Calculated properties

KCu$_{4}$S$_{3}$ (P4/mmm) by Meep, on r2SCAN → wire-grid extinction ratio at 365 nm 7.0 dB, wire-grid transmittance at 365 nm 84 %